Compound	System	Functional	Remark	O 1s BE shift (initial state only) vs. mean O BE of the defect-free film [eV]	Change in the atom's initial-state O 1s binding energy on introducing the defect [eV]
a-InGaZnO (In:Ga:Zn = 4:2:3)	O atom (bonded to 3 In and 1 Zn; 2.77 Å from the defect) at interstitial H (charge -1; as H on metal; nearest metals In at 1.9 Å, In at 1.9 Å, Zn at 3.5 Å, Zn at 3.5 Å and In at 3.6 Å)	r2SCAN meta-GGA	not checked against measurements; a learned potential made the glass; usually not the lowest form at this charge; includes a lasting rearrangement of the glass; without the cell's charged background, about 0.2 eV higher per unit of positive charge; with the core hole its sign may differ	-0.38	-0.05
low-density a-InGaZnO4 (ρ = 5.53 g/cm³)	O atom (bonded to 2 In and 1 Ga; to 2 In and 2 Ga without the defect; 2.53 Å from the defect) at an O vacancy (charge +2; the missing O was bonded to 1 In and 2 Ga; nearest metals In at 2.1 Å, Ga at 2.6 Å, Ga at 2.6 Å, In at 3.3 Å and Zn at 3.4 Å)	r2SCAN meta-GGA	not checked against measurements; a learned potential made the glass; without the cell's charged background, about 0.2 eV higher per unit of positive charge; with the core hole its sign may differ	0.28	-0.04
amorphous ternary oxide containing indium and gallium in a mole ratio of 1 to 1	O atom (bonded to 1 In and 2 Ga; 3.39 Å from the defect) at interstitial H (charge +1; as a hydroxyl; nearest metals Ga at 2.4 Å, In at 2.7 Å, In at 2.8 Å, Ga at 3.1 Å and Ga at 3.3 Å)	r2SCAN meta-GGA	not checked against measurements; a learned potential made the glass; without the cell's charged background, about 0.2 eV higher per unit of positive charge; with the core hole its sign may differ	0.54	0.11
amorphous In-Ga-Zn oxide (In:Ga:Zn = 5:1:6)	O atom (bonded to 2 In and 2 Zn; 3.66 Å from the defect) at an O vacancy holding one H (charge +1; as H on metal; the missing O was bonded to 2 In and 2 Zn; nearest metals Zn at 2.0 Å, In at 2.3 Å, Zn at 2.4 Å, In at 2.5 Å and Zn at 2.9 Å)	r2SCAN meta-GGA	not checked against measurements; a learned potential made the glass; without the cell's charged background, about 0.2 eV higher per unit of positive charge; with the core hole its sign may differ	0.01	0.15